DFT results

Nd<sub>3</sub>B<sub>2</sub>N<sub>4</sub> [Immm]; r2SCAN; density ρ: 7.01 g/cm³; energy relative to the most stable decomposition products: -9 meV/atom; density of states at the Fermi energy: 0.11 per eV per atom; vs expt.: density 7.15 g/cm³ (orthorhombic, single crystal, calculated from X-ray cell)
AgAlSnS<sub>4</sub> [I-4]; r2SCAN; density ρ: 3.75 g/cm³; energy relative to the most stable decomposition products: 28 meV/atom; E<sub>coh</sub>: 3.77 eV per atom
YbAuSn [P-6m2]; r2SCAN+rVV10; density ρ: 11.85 g/cm³; energy relative to the most stable decomposition products: -73 meV/atom; E<sub>coh</sub>: 4.01 eV per atom; density of states at the Fermi energy: 0.63 per eV per atom
MnAl<sub>2</sub>Si [P4<sub>2</sub>nm]; r2SCAN; density ρ: 3.85 g/cm³; energy relative to the most stable decomposition products: 132 meV/atom; E<sub>coh</sub>: 3.88 eV per atom
BiNi2BP2O10 [P21/m]; r2SCAN+U; density ρ: 5.39 g/cm³; energy relative to the most stable decomposition products: -6 meV/atom; vs expt.: BiNi2BP2O10 (phase not stated): density 5.37 g/cm³ (single crystal, calculated from X-ray cell)
Mn<sub>2</sub>CoPb<sub>3</sub> [Cmmm]; r2SCAN; density ρ: 9.93 g/cm³; energy relative to the most stable decomposition products: 267 meV/atom; E<sub>coh</sub>: 3.11 eV per atom; density of states at the Fermi energy: 0.49 per eV per atom
Sr<sub>2</sub>AgHg [Amm2]; r2SCAN+rVV10; density ρ: 6.30 g/cm³; energy relative to the most stable decomposition products: 18 meV/atom; E<sub>coh</sub>: 2.36 eV per atom; density of states at the Fermi energy: 0.64 per eV per atom
elpasolite Cs<sub>2</sub>NaScBr<sub>6</sub> [Fm-3m]; r2SCAN+rVV10; density ρ: 4.08 g/cm³; energy relative to the most stable decomposition products: -12 meV/atom; E<sub>coh</sub>: 3.61 eV per atom
Ba<sub>2</sub>NbO<sub>4</sub> [I4/mmm]; r2SCAN+rVV10; density ρ: 6.43 g/cm³; energy relative to the most stable decomposition products: 3 meV/atom; E<sub>coh</sub>: 6.32 eV per atom; density of states at the Fermi energy: 0.27 per eV per atom
KGaSb<sub>4</sub> [Pnma]; r2SCAN+rVV10; density ρ: 5.08 g/cm³; energy relative to the most stable decomposition products: -27 meV/atom; E<sub>coh</sub>: 2.83 eV per atom
Zn<sub>2</sub>ScSbO<sub>6</sub> [R3]; r2SCAN; density ρ: 5.89 g/cm³; energy relative to the most stable decomposition products: 8 meV/atom; E<sub>coh</sub>: 4.84 eV per atom
Sc<sub>5</sub>GeTe<sub>4</sub> [I4/m]; r2SCAN+rVV10; density ρ: 5.50 g/cm³; energy relative to the most stable decomposition products: 24 meV/atom; E<sub>coh</sub>: 4.81 eV per atom; density of states at the Fermi energy: 0.61 per eV per atom
YInSe2 [R-3m]; r2SCAN; density ρ: 5.25 g/cm³; energy relative to the most stable decomposition products: 37 meV/atom; E<sub>coh</sub>: 4.40 eV per atom
Cs<sub>2</sub>Ga<sub>3</sub>(As<sub>3</sub>O<sub>10</sub>)(AsO<sub>4</sub>)<sub>2</sub> [C2/c], treated as non-magnetic; r2SCAN+rVV10; density ρ: 4.48 g/cm³; E<sub>coh</sub>: 4.48 eV per atom; vs expt.: Cs2Ga3(As3O10)(AsO4)2 (monoclinic): density 4.384 g/cm³ (single crystal, calculated from X-ray cell)
Pd<sub>3</sub>Ge<sub>4</sub> [R-3m]; r2SCAN; density ρ: 8.31 g/cm³; energy relative to the most stable decomposition products: 125 meV/atom; E<sub>coh</sub>: 4.21 eV per atom; density of states at the Fermi energy: 0.36 per eV per atom
CaNi<sub>2</sub>Ge [P6<sub>3</sub>/mmc]; r2SCAN; density ρ: 5.49 g/cm³; energy relative to the most stable decomposition products: 1 meV/atom; E<sub>coh</sub>: 4.27 eV per atom; density of states at the Fermi energy: 0.54 per eV per atom